DFT results

MoP (#187), cobalt-on-molybdenum substitution
functional: optB86b-vdW on r2SCAN geometries
remark: not checked against measurements
solution energy of Co relative to bulk Co and bulk Mo: 1.50 eV